Computed values

BaCrNiAs$_2$ in I-4m2, under 12 GPa pressure by DFT (r2SCAN) -> ΔV/V -12.73 %
TiSiC2 in P3m1, at 3 GPa by hybrid DFT (HSE06) -> ΔV/V -1.433 %
Cr$_2$Mn$_3$Al in P4/mmm, under 5 GPa pressure by DFT (r2SCAN) -> ΔV/V -1.893 %
MgB$_2$GeN$_4$ in I-42m, under 8 GPa pressure by DFT (r2SCAN) -> ΔV/V -2.974 %
Ga$_2$AlN$_3$ in P3m1, under 20 GPa pressure by DFT (r2SCAN) -> ΔV/V -8.020 %
Ru$_5$Ni in P-6m2, under 20 GPa pressure by DFT (r2SCAN) -> ΔV/V -5.437 %
GaAl2P2As in P3m1, at 1.5 GPa by DFT (r2SCAN) -> ΔV/V -1.710 %
CsNaPH in P3m1, at 3 GPa by DFT (r2SCAN) -> ΔV/V -13.32 %
PdNiAgIn$_2$ in P3m1, under 12 GPa pressure by DFT (r2SCAN) -> ΔV/V -8.329 %
ordered GaTe$_{0.5}$S$_{0.5}$ in P6$_3$mc, under 2 GPa pressure by HSE06+D3 -> ΔV/V -7.372 %
YCo$_3$B$_2$ in P6/mmm, under 15 GPa pressure by DFT (r2SCAN) -> ΔV/V -5.830 %
In2AlN3 in P3m1, at 5 GPa by DFT (r2SCAN) -> ΔV/V -2.955 %
Mg$_3$BN$_3$ in P4/mmm, under 15 GPa pressure by DFT (r2SCAN) -> ΔV/V -9.283 %
ordered Sn$_{0.375}$Ge$_{0.25}$Si$_{0.375}$ in P3m1, under 1 GPa pressure by DFT (r2SCAN) -> ΔV/V -1.618 %
2H-WSe2 in P63/mmc, at 1.5 GPa by r2SCAN+D3(BJ) -> ΔV/V -2.985 %
GdYIr3Ga in R3m, at 8 GPa by DFT (PBEsol) -> ΔV/V -4.030 %
ordered Mg$_{0.5}$Zn$_{0.5}$O in P6$_3$mc, under 3 GPa pressure by DFT (r2SCAN) -> ΔV/V -2.010 %
In$_4$P$_2$AsSb in P3m1, under 2 GPa pressure by DFT (r2SCAN) -> ΔV/V -3.212 %
Bi$_2$O$_2$Se in I4/mmm, under 10 GPa pressure by DFT (r2SCAN) -> ΔV/V -8.949 %
PdFeOTe in P4/nmm, at 3 GPa by DFT (PBEsol) -> ΔV/V -2.624 %
NaAlPH in P63mc, at 5 GPa by DFT (r2SCAN) -> ΔV/V -9.732 %
ZnSiN$_2$ in R-3m, under 6 GPa pressure by DFT (PBEsol) -> ΔV/V -2.258 %
Al3P2As in P-4m2, at 1 GPa by DFT (r2SCAN) -> ΔV/V -1.129 %
Mg3ZnSe4 in R-3m, at 7.5 GPa by DFT (r2SCAN) -> ΔV/V -8.492 %